First-principles data

Q: What does HSE06 hybrid DFT give for substitutional Hf on the W site in freestanding 2H-WSe$_{2}$ monolayer (remark: such sites, shapes and spins missed their lab check)?
A: The Bader charge of the Hf atom (charge -1) is 1.86 e, the net spin moment (charge -2) is 0.0 μB, the distance from the Hf atom to its nearest neighbour, Se (charge -2) is 2.61 Å and the Bader charge of the Hf atom (charge -2) is 1.84 e.

Q: What does r2SCAN meta-GGA give for titanium substituting for silicon (Ti$_{Si}$) in Si$_{2}$ON$_{2}$ in Cmc2$_{1}$?
A: The distance from the Ti atom to its nearest neighbour, N (charge -3) is 2.00 Å and the displacement of the Ti atom from the lattice site (charge -3) is 0.49 Å.

Q: What does r2SCAN+rVV10 give for an orthorhombic (Pca2_1) Hf$_{0.5}$Zr$_{0.5}$O$_{2}$(001) ferroelectric capacitor with N-terminated MoN(0001) electrodes at zero bias (8 cation planes thick, ordered alloy, NiAs-type MoN strained to fit the film, abrupt single-domain model, polarization counted from cubic fluorite, at the interface that the polarization points toward) (remark: not checked against measurements; the electrode is strained by up to 8.1%; an electrode reconstructed)?
A: The areal density of contacts from the film's Zr to the electrode's Mo is 7.6 per nm², the shortest length of contacts from the film's Zr to the electrode's Mo is 3.46 Å and the mean length of contacts from the film's Zr to the electrode's Mo is 3.52 Å.

Q: What does rev-vdW-DF2//r2SCAN+rVV10 give for the reaction Ru(tmm)(CO)3 → Ru(tmm)(CO)3* (between the inhibitors; Ru(tmm)(CO)3 = tricarbonyl(trimethylenemethane)ruthenium) at a full inhibitor layer of ethanol (bound by EtOH → C2H5O* + ½ H2; 5.9 per nm²), less one molecule per cell, on bare molybdenum(110) (1.54 nm² supercell) (remark: not checked against measurements; a lower path may exist; the inhibitors move aside, over an unknown barrier; the reference layer relaxed to a lower form; the top may be a constrained point on the way into the layer)?
A: The transition-state energy (relative to the separated reactants) is 1.19 eV and the activation barrier (from the adsorbed state) is 1.28 eV.

Task: estimate the r2SCAN meta-GGA result for an O atom (bonded to 1 In, 1 Ga and 1 Zn; to 2 In, 1 Ga and 1 Zn without the defect; 3.52 Å from the defect) at interstitial H (charge -1; as a hydroxyl; nearest metals Ga at 2.5 Å, In at 2.6 Å, In at 2.7 Å, Ga at 2.8 Å and In at 3.1 Å) in a-InGaZnO (In:Ga:Zn = 4:1:1) (remark: such values missed their lab check; a learned potential made the glass; metals trap two of the electrons, and in HSE06 such forms are almost never as stable as charge +1; includes a lasting rearrangement of the glass).
Answer: quadrupole coupling C_Q of ¹⁷O 4.93 MHz and field-gradient asymmetry η 0.54

Q: What does r2SCAN on HSE06 geometries give for Ag on Si's site next to interstitial H in diamond cubic Si in Fd-3m (charge -1, spin 1/2, about Cs symmetry, nucleus: Si with 3 Si at 2.32 to 2.36 Å and 1 Ag at 2.46 Å, with the most spin, mean of 2 alike) (remark: not fully relaxed; the isotropic part lacks core polarization)?
A: The isotropic ²⁹Si hyperfine coupling a is -128 MHz and the axial ²⁹Si hyperfine coupling b (A∥ = a + 2b) is -24.7 MHz.

Task: estimate the scalar-relativistic LDA result for an isolated pair of neutral Mg and Sb atoms (lowest electronic state found, head-on collision, by centre-of-mass energy) (remark: not checked against measurements; the basis may hold a barely bound electron too tightly).
Answer: distance of closest approach (at 3000 eV) 0.3542 Å

Q: What does LAK on r2SCAN geometries give for a Ga atom (neighbours O at 1.83, 1.86, 1.87 and 2.16 Å; nearest metal Zn at 2.70 Å; 1.83 Å from the defect) at an O vacancy (charge +1; the missing O was bonded to 1 Ga and 2 Zn; nearest metals Zn at 1.8 Å, Ga at 1.8 Å, Zn at 2.3 Å, Zn at 2.6 Å and Zn at 3.2 Å) in amorphous InGaZnO4 (remark: not checked against measurements; a learned potential made the glass; it may ionize in a larger cell; the isotropic part lacks core polarization; this form is never the stable one in HSE06)?
A: The isotropic ⁶⁹Ga hyperfine coupling is 728 MHz, the principal ⁶⁹Ga hyperfine value (smallest in size) is 690 MHz, the principal ⁶⁹Ga hyperfine value (middle in size) is 692 MHz and the principal ⁶⁹Ga hyperfine value (largest in size) is 802 MHz.

Task: estimate the r2SCAN meta-GGA result for an O atom (bonded to 1 In and 2 Zn; to 2 In and 1 Zn without the defect; 3.01 Å from the defect) at an O vacancy (charge +2; the missing O was bonded to 1 Ga and 3 Zn; nearest metals Ga at 2.1 Å, Zn at 2.2 Å, Zn at 2.3 Å, Zn at 2.7 Å and Zn at 3.2 Å) in a-InGaZnO (In:Ga:Zn = 2:1:2) (remark: not checked against measurements; a learned potential made the glass; includes a lasting rearrangement of the glass; without the cell's charged background, about 0.2 eV higher per unit of positive charge; with the core hole its sign may differ).
Answer: initial-state O 1s binding-energy shift (relative to its element's mean in the defect-free film) 0.36 eV and initial-state O 1s binding-energy shift (relative to the same atom without the defect) 0.36 eV

Task: estimate the r2SCAN ΔSCF on r2SCAN+rVV10 geometries result for a C atom (bonded to 3 H and Si; one of 3 alike) of intact adsorbed SiMe3Cl on clean (100) surface of MgO (adsorbed at an areal density of 0.71/nm²) (remark: not checked against measurements; at best metastable, as a reacted form is lower).
Answer: core-level C 1s binding-energy shift (relative to C bonded to 3 H and Si in gaseous SiMe3Cl) -0.73 eV, initial-state part of the C 1s shift (relative to C bonded to 3 H and Si in gaseous SiMe3Cl) 0.30 eV and final-state (screening) part of the C 1s shift (relative to C bonded to 3 H and Si in gaseous SiMe3Cl) -1.03 eV

Q: What does transition-state theory on optB88-vdW//r2SCAN+rVV10 (no better than guessing on published processes) give for the initial uptake of (cyclopentadienyl)tris(dimethylamido)hafnium after the inhibitor benzaldehyde (100 Pa; a full layer wherever it stays) on bare Ru(0001) versus amorphous HfO2 with 6.7 OH per nm² (precursor at 10 Pa) (remark: r2SCAN+rVV10 missed its lab check on sticking probabilities; first steps on ideal surfaces, not a film's selectivity; one patch of a glass that a learned potential made; this approach missed its lab check on selectivity; uptake on Ru(0001) may be too high)?
A: The log10 of the uptake rate on Ru(0001) over that on HfO2 (150 °C) is -11.4, the log10 of the uptake rate on Ru(0001) over that on HfO2 (250 °C) is -11.3 and the log10 of the uptake rate on Ru(0001) over that on HfO2 (350 °C) is -11.2.

Q: What does LAK on r2SCAN geometries give for an In atom (neighbours O at 2.13, 2.13, 2.20, 2.21, 2.21 and 2.38 Å; nearest metal Zn at 2.94 Å; 4.74 Å from the defect) at an O vacancy (charge +1; the missing O was bonded to 1 Ga and 2 Zn; nearest metals Ga at 1.8 Å, Zn at 2.0 Å, Zn at 2.4 Å, Zn at 3.5 Å and Zn at 3.7 Å) in amorphous In-Ga-Zn oxide (In:Ga:Zn = 1:1:2) (remark: not checked against measurements; a learned potential made the glass; the isotropic part lacks core polarization; this form is never the stable one in HSE06)?
A: The isotropic ¹¹⁵In hyperfine coupling is 74.5 MHz, the principal ¹¹⁵In hyperfine value (smallest in size) is 70.3 MHz, the principal ¹¹⁵In hyperfine value (middle in size) is 70.8 MHz and the principal ¹¹⁵In hyperfine value (largest in size) is 82.2 MHz.